Computed values

crystal & symmetry & method & highest vibration at Γ, with the longitudinal shift [cm⁻¹] \\
\hline
NiMg$_{3}$O$_{4}$ & Pm$\bar{3}$m, cubic & r²SCAN+U, with HSE06's ε∞ & 681 \\
MoLaO$_{4}$ & C2/c, monoclinic & r²SCAN+U, with HSE06's ε∞ & 822 \\
Nd3FeO6 & Cmc21 & r²SCAN, with HSE06's ε∞ & 656 \\
FeMnSiO$_{4}$ & Pnma, orthorhombic & r²SCAN+U, with HSE06's ε∞ & 1017 \\
VLa$_{3}$O$_{6}$ & Cmc2$_{1}$, orthorhombic & r²SCAN, with HSE06's ε∞ & 659 \\
FeBe$_{15}$O$_{16}$ & Cm, monoclinic & r²SCAN, with HSE06's ε∞ & 1080 \\
VCu$_{3}$O$_{6}$ & Cmc2$_{1}$, orthorhombic & r²SCAN, with HSE06's ε∞ & 985 \\
U$_{2}$Y$_{3}$O$_{10}$ & C2/m, monoclinic & r²SCAN, with PBEsol+U's ε∞ & 935 \\